MgBr2·6H2O (C2/m): calculated and measured properties

Density. Calculations give 2.18 g/cm³ with r²SCAN+rVV10. Measurements give 2 g/cm³ (monoclinic, 298 K) and 2.076 g/cm³ (calculated X-ray density).

Formation energy. Calculations give -1.214 eV/atom with r²SCAN+rVV10. Experiment gives -2408.8 kJ/mol for MgBr2(H2O)6, or -1.1888 eV/atom (formation enthalpy, 298 K).